Simulation summary

PBEsol on HSE06 geometries gives the Mn$_{\mathrm{Al}}$ defect in wurtzite aluminum nitride [P6$_{3}$mc, No. 186] (charge +2, spin 1, about C3v symmetry, nucleus: Al with 4 N at 1.86 to 1.98 Å, 3.15 Å from the atom with the most spin, mean of 6 alike) (remark: the isotropic part lacks core polarization) an isotropic component of the aluminum-27 hyperfine interaction of 7.29 MHz and a ²⁷Al anisotropic hyperfine constant b (A∥ = a + 2b) of 1.10 MHz.
r²SCAN on HSE06 geometries predicts that a nearest-neighbor Cl$_{\mathrm{O}}$–Zr$_{\mathrm{Al}}$ pair in α-alumina [R-3c, No. 167] (charge 0, spin 1, about C1 symmetry, nucleus: Al with 5 O at 1.77 to 2.04 Å and 1 Cl at 2.11 Å, 4.0 Å from the atom with the most spin) (remark: the ground state is unsure; the isotropic part lacks core polarization) has an isotropic component of the aluminum-27 hyperfine interaction of 40.1 MHz and a ²⁷Al anisotropic hyperfine constant b (A∥ = a + 2b) of 1.85 MHz.